DFT results

With RPBE on rescaled r²SCAN geometries, we obtain for a freestanding (111) thin film (t = 4.97 nm) of cubic NiSi2 (space group No. 225) (48-atomic-layer slab, both surfaces Si-terminated, unrelaxed spacing of 0.78 Å to the subsurface Ni layer, T = 300 K, transport along [10-1]) (remark: not checked against measurements) a width-normalized ballistic conductance at ΔEF = -0.2 eV of 29.0 G₀/nm, a width-normalized ballistic conductance at ΔEF = -0.1 eV of 32.1 G₀/nm, a width-normalized ballistic conductance at ΔEF = +0.1 eV of 34.0 G₀/nm and a width-normalized ballistic conductance at ΔEF = +0.2 eV of 35.5 G₀/nm.
With PBEsol + non-self-consistent spin-orbit coupling on rescaled r²SCAN geometries, we obtain for a freestanding (0001) thin film (t = 0.8 nm) of hexagonal MoP (space group No. 187) (5 atomic layers thick, Mo-terminated top and bottom, current in the [11-20] direction at 300 K) (remark: not checked against measurements; functionals differ widely on its moments) a ballistic conductance per unit width of 10.3 G₀/nm, a ballistic conductance normalised to cross-sectional area of 1.01 ×10¹⁵ S/m², a bulk-normalized ballistic conductance per area of 1.61 and a σ/σ_bulk in the constant relaxation time approximation with τ = τ_bulk of 0.831.